Calculated properties

When ZrSi5N8 in I-4 is calculated with GFN1-xTB (tight binding), the atomic volume is 11.0 Å³/atom.

We ran PET-MAD-S 1.6 (machine-learned potential) on the lithium barium strontium chloride Li2BaSrCl6 in P4/mmm and found that its K0 is 44 GPa.

We ran PW91 on the scandium platinum silicide Sc2Pt3Si2 in Pbam (under biaxial strain of +2.25% in the (010) plane, other dimensions fixed) and found that its average DOS within approximately ±0.4 eV of the Fermi level is 0.276 states/eV per atom.

We ran PBE+D2 on the tin silicide SnSi11 in P-4m2 (+1% (001) biaxial strain) and found that its calculated electronic band gap is 0.24 eV.

We ran SCAN on rock-salt vanadium(IV) carbide in Fm-3m and found that its average DOS within approximately ±0.2 eV of the Fermi level is 0.535 states/eV per atom and its Fermi velocity averaged over the Fermi surface is 4.916 10⁵ m/s.

We ran EAM (force field) on intermetallic Co3Pt2 in C2/m and found that its GH is 58.07 GPa, its Young's modulus (Voigt–Reuss–Hill average) is 160.1 GPa, its ν (Hill average) is 0.379, its polycrystalline longitudinal elastic wave velocity vl is 4.436 km/s, its vt (polycrystal) is 1.961 km/s and its Debye temperature ΘD from the average sound velocity is 284.2 K.

When ordered TiS0.25Se1.75 in Pm is calculated with PBE+D3(BJ), the avg. NN distance at the Ti site (6 neighbors) is 2.544 Å.

We ran LDA on intermetallic Pt2ReGa in Fm-3m and found that its average DOS within approximately ±0.2 eV of the Fermi level is 1.149 states/eV per atom and its Fermi velocity averaged over the Fermi surface is 2.922 10⁵ m/s.

When AsGa2AlN4 in P-4m2 (at a pressure of 9 GPa) is calculated with PBEsol, the unit-cell parameter a is 3.155 Å, the unit-cell edge length c is 9.263 Å, the ρ_calc is 5.356 g/cm3, the average nearest-neighbor distance ⟨dNN⟩ is 1.928 Å, the shortest center-to-vertex distance in the As coordination polyhedron is 2.115 Å and the d_max from As to its first coordination shell is 2.115 Å.

We ran HSE06 on rock-salt lead monoselenide in Fm-3m and found that its calculated electronic band gap is 0.71 eV. Experimentally, PbSe (Fm-3m) has a band gap of 0.26 eV (halite, 298 K).

When a sheet of GeSe is calculated with HSE06, the ionization energy is 4.81 eV.

We ran PET-OMat-S (machine-learned potential) on B2NSb in P3m1 and found that its atomic volume is 12.0 Å³/atom.